Calculated properties

Calculations on the (Cl$_{O}$–H$_{i}$) defect complex in sapphire (aluminum(III) oxide) (charge +1, spin 1/2, about C1 symmetry, nucleus: O with 4 Al at 1.84 to 1.98 Å and 1 H at 2.01 Å, 2.01 Å from the atom with the most spin) with r2SCAN on HSE06 geometries (remark: this charge is never the stable one) yield a quadrupole coupling eQVzz/h of ¹⁷O of 2.00 MHz and a net spin on the atom (in its Voronoi cell) of 0.051 electrons.

Calculations on the (V$_{O}$–V$_{Si}$) defect complex in hafnon (hafnium(IV) silicate) (charge -3, spin 1/2, about Cs symmetry, nucleus: O with 1 Si at 1.62 Å and 2 Hf at 2.14 to 2.24 Å, 2.14 Å from the atom with the most spin) with r2SCAN on HSE06 geometries (remark: the sign means little, as η is near 1) yield a quadrupole coupling eQVzz/h of ¹⁷O of -2.70 MHz.

With r2SCAN on HSE06 geometries, we obtain for the point defect Al$_{Zr}$ in monoclinic ordered Hf$_{0.5}$Zr$_{0.5}$O$_{2}$ (Pc) (polar orthorhombic phase, Hf and Zr in alternate (001) planes, charge +1, spin 1, about C1 symmetry, nucleus: O with 2 Hf at 2.02 to 2.21 Å and 1 Zr at 2.15 Å, 2.65 Å from the atom with the most spin) (remark: a lower, rearranged state exists) a quadrupole coupling eQVzz/h of ¹⁷O of 1.72 MHz and a net spin on the atom (in its Voronoi cell) of 0.078 electrons.

Calculations on the (B$_{Si}$–V$_{N}$) defect complex in sinoite (disilicon dinitride oxide) (charge -1, spin 1/2, about C1 symmetry, nucleus: O with 1 B at 1.42 Å and 1 Si at 1.62 Å, 1.42 Å from the atom with the most spin) with r2SCAN on HSE06 geometries (remark: this charge is never the stable one) yield a quadrupole coupling eQVzz/h of ¹⁷O of -6.26 MHz and a net spin on the atom (in its Voronoi cell) of 0.035 electrons.